DFT results

Q: What does DFT (r2SCAN) give for Sc2WRu3 (Cmmm)?
A: The spectral reflectance R(λ) at 450 nm is 56 %, the spectral reflectance R(λ) at 550 nm is 57 %, the spectral reflectance R(λ) at 633 nm is 58 % and the spectral reflectance R(λ) at 650 nm is 58 %.

Q: What does DFT (r2SCAN) give for CaCoSn3 (I4mm, No. 107)?
A: The calculated energy gap is 0.00 eV.